Computed values

| formula | space group | method | result |
|---|---|---|---|
| LaZn2AlGe | Imm2 | DFT (r2SCAN) | crystal density 6.265 g/cc; average nearest-neighbor distance 2.642 Å; cell parameter a 4.259 Å; length of lattice vector b 4.276 Å; lattice constant c 10.75 Å; mean distance between the aluminum site and the 4 closest atoms 2.580 Å |
| HfAu | P4/nmm | DFT (PBEsol) | C33 228.6 GPa; C44 92.11 GPa; ν (Hill average) 0.308; longitudinal wave velocity of the polycrystalline aggregate 3.894 km/s; S-wave velocity of the polycrystalline material 2.052 km/s; Debye temperature derived from elastic moduli 257.1 K |